DFT results

Crystal	Symmetry	Case	Theory	Result
SnCdPb₂Te₄	No. 74	ordering with Imma symmetry, 46% of pairs unlike	DFT (PBEsol)	mean atomic volume 31 A^3/atom
CuCNO	No. 186	-	SevenNet-0 (machine-learned potential)	E_form -0.2 eV/atom